Calculated properties

NaSnAs (P6_3mc, #186) by LDA -> formation energy -0.32 eV/atom